First-principles data

Q: What does r2SCAN meta-GGA give for a Co substitutional on Si in zinc blende Ge0.5Si0.5 (ordered approximant, zero net defect charge, unpaired electrons: 1) (remark: rough, as its electronic state depends on the k-points)?
A: The on-site spring constant k_min of cobalt in the most compliant direction is 10.9 eV/Å², the Co self-force constant in the principal direction of intermediate stiffness is 10.9 eV/Å² and the largest eigenvalue of the on-site force-constant matrix of Co is 13.1 eV/Å².